formula, space group, method, remark, excess enthalpy over a mechanical mixture of Imm2 TaNbP2 and Imm2 TaNbN2 [meV per atom]
Ta2Nb2PN3, C2, PBE, doubtful: it includes the strain energy of another functional's geometry, 251.4
Ta2Nb2P3N, C2, PBEsol, -, 217.8